* Na3Li2Ca3N2 (#115): r²SCAN mass per unit volume 1.52 g/cm^3, decomposition energy (negative if stable) 75 meV/atom, cohesive energy 2.65 eV/atom
* GaAlN2 (P3m1): r²SCAN mass per unit volume 4.75 g/cm^3, decomposition energy (negative if stable) 8 meV/atom, cohesive energy 5.14 eV/atom
* zircon-type ScVO4 (#141): r²SCAN mass per unit volume 3.78 g/cm^3, decomposition energy (negative if stable) -55 meV/atom, cohesive energy 6.48 eV/atom [measured: density = 3600 kg/m³]
* TiGeTe (P4/nmm): r²SCAN mass per unit volume 6.32 g/cm^3, decomposition energy (negative if stable) 14 meV/atom, cohesive energy 4.23 eV/atom, DOS(EF) 0.30 per eV per atom
* PdTeBr (P42/mmc): r2SCAN+rVV10 mass per unit volume 6.53 g/cm^3, decomposition energy (negative if stable) -25 meV/atom, cohesive energy 3.25 eV/atom, DOS(EF) 0.29 per eV per atom
* TiSb2O6 (#146): r2SCAN+rVV10 mass per unit volume 5.56 g/cm^3, cohesive energy 5.05 eV/atom
* Hg3Br2 (#12): r2SCAN+rVV10 mass per unit volume 8.88 g/cm^3, decomposition energy (negative if stable) 15 meV/atom, cohesive energy 1.42 eV/atom
* NaPb2 (P6/mmm): r²SCAN mass per unit volume 8.10 g/cm^3, decomposition energy (negative if stable) 29 meV/atom, cohesive energy 2.41 eV/atom, DOS(EF) 0.42 per eV per atom